First-principles data

monoclinic MnTiO₄ [P2₁/c], +2% (001) biaxial strain by TPSS -> largest spin moment on one atom 2.583 μB
TaVW6S12Se4 [Imm2] by HSE06+D3(BJ) -> largest spin moment on one atom 1.601 μB
tetragonal ZrCuF₆ [I4/m] by PBEsol -> largest spin moment on one atom 0.782 μB
Cs2CrClBr5 [I4mm], -2.4% biaxial strain in the (001) plane by HSE06 -> largest spin moment on one atom 3.039 μB
tetragonal CoCdC₄N₄Se₄ [I4̄] by r2SCAN -> largest spin moment on one atom 2.551 μB
CsMnI3 [Pm-3m] by GAM -> largest spin moment on one atom 4.447 μB [observed: CsMnI3 (phase not stated): ordered moment 3.7 μB (for Mn, at 0 K, neutron diffraction)]
monoclinic GdSbSO₂ [Cm] by HSE06 -> largest spin moment on one atom 6.849 μB
tetragonal CuGdOSe [P4/nmm] by PBEsol+SOC -> largest spin moment on one atom 6.720 μB, largest orbital moment on one atom, in size 0.027 μB
rhombohedral UKF₆ [R3̄] by BLYP+U -> largest spin moment on one atom 1.095 μB
cubic NiTlF₃ [Pm3̄m], in the unit cell of TlPdF₃ by sX-LDA -> largest spin moment on one atom 1.893 μB
Mn4P2O9 [Pnma] by HSE06 -> largest spin moment on one atom 4.590 μB
Hf2ZrMoO8 [P-42m] by PBEsol -> largest spin moment on one atom 1.613 μB
CsTiSe2 [C2/c] by B3LYP -> largest spin moment on one atom 0.887 μB
VScO3 [P63/mmc] by r2SCAN+rVV10 -> largest spin moment on one atom 1.894 μB
cubic Ti₂FeS₄ [Fd3̄m], pressure: 6 GPa by WC -> largest spin moment on one atom 2.159 μB
trigonal Mn₃MgSSe₃ [P3m1], in the unit cell of MgZn₃SSe₃ by HSE06 -> largest spin moment on one atom 4.511 μB
hexagonal TiRbBr₃ [P6₃/mmc] by HSE06 (remark: doubtful: the k-mesh, or the interpolation on it, may be too coarse) -> largest spin moment on one atom 0.765 μB
trigonal VWTa₂Se₈ [P3m1] by HSE06 -> largest spin moment on one atom 1.341 μB
NiPtF6 [P312] by PBEsol -> largest spin moment on one atom 1.588 μB
NaTbO2 [R-3m] by PBEsol -> largest spin moment on one atom 5.798 μB
tetragonal CoIr₉Ru₂ [P4/mmm], +1% (100) biaxial strain by r2SCAN (remark: doubtful) -> largest spin moment on one atom 1.953 μB
monoclinic CuP₂CrSe₆ [C2] by LDA -> largest spin moment on one atom 2.698 μB
triclinic CuAs₂O₆ [P1̄], -1.6% [010] uniaxial strain by HSE06+D3 -> largest spin moment on one atom 0.723 μB, energy relative to the unstrained cell 1.820 meV/atom, uniaxial stress, positive in tension -2.430 GPa
monoclinic MnCa₂S₃ [C2/m], pressure: 6 GPa by vdW-DF -> largest spin moment on one atom 4.212 μB